Calculated properties

Q: What does r2SCAN+rVV10 give for C28H26N4NiO10 [#2]?
A: The energy separation to the next valence band of the same spin is 0.63 eV and the energy separation between the spin-up and spin-down valence-band maxima is 0.53 eV.

Q: What does DFT-r2SCAN give for Sc2HfSe4 [#65]?
A: The λ_dip (reflectance) is 640 nm and the dip reflectance is 10 %.